Computed values

TiLiNaS₃ (P2₁/m) by r²SCAN => b-axis hole effective mass 0.55 m_0, effective mass of holes at 8° to the ab-plane normal 0.77 m_0, hole eff. mass (8° from a) 3.0 m_0
K2FeF5·H2O (C2/c) by r²SCAN+U => hole eff. mass (2° from a) 22 m_0, b-axis hole effective mass 34 m_0
NiRb₂HCl₆ (C2/m) by r²SCAN+U+rVV10 => effective mass of holes at 12° to the ab-plane normal 2.8 m_0, b-axis hole effective mass 3.3 m_0, hole eff. mass (12° from a) 6.0 m_0
CoNiMg₆O₈ (P4/mmm) by r²SCAN+U => in-plane (ab) hole effective mass 3.3 m_0, hole effective mass along [001] 37 m_0